First-principles data

| Formula | System | Theory | Remark | Optical effective mass along c (undoped host with as many electrons in rigid bands) [m_e] | Optical effective mass perpendicular to c (undoped host with as many electrons in rigid bands) [m_e] |
|---|---|---|---|---|---|
| tantalum-doped α-Ga2O3 (R-3c), 6.25% Ga-site substitution, 2.6×10²¹ cm⁻³ | regularly spaced neutral dopants, constrained to the pristine r2SCAN cell, no SO coupling | r²SCAN | the same calculation in HSE06 missed its lab check; dopant states pin the Fermi level, so the carrier count is an estimate | 0.403 | 0.385 |